Simulation summary

Compound & Symmetry & Functional & Remark & ΔE$_{mix}$ vs. P6/mmm HfB$_{2}$ and P6/mmm NbB$_{2}$ [meV per atom] \\
\hline
HfNb$_{3}$B$_{8}$ & P6/mmm & RPBE & doubtful: it includes the strain energy of another functional's geometry & 4.334 \\